BLYP run on Rb4O8ICl3 in No. 44 (remark: doubtful: it includes the strain energy of another functional's geometry) finished: energy of mixing from RbO2Cl and RbO2I in the Cmcm structure = 9.541 meV/atom